Crystal  Symmetry  Case  Functional  Remark  Surface energy relative to the bulk and H2 molecules [J/m²]
SiGe  Pmma  (001) face, H-terminated 22.4 Å slab  DFT-PBE  -  0.685
4H-germanium  -  (0001) face, H-terminated 13.4 Å slab  DFT-PBE  -  0.279
hexagonal diamond elemental silicon  -  (10-10) face, H-terminated 13.3 Å slab  revTPSS  doubtful: it includes the strain energy of another functional's geometry  0.117
2H-SiC  P63mc  (10-10) surface, 10.7 Å film, hydrogen-capped  DFT (LDA)  -  -0.273